DFT results

formula; case; theory; remark; strongest-binding-site segregation energy, relative to the most stable site in bulk Rh (negative if bound) [eV]
Ru at the Σ5 (310)[001] symmetric tilt grain boundary of Rh (fcc); 1.09 solute atoms per nm²; r²SCAN; this method missed its lab check; -0.09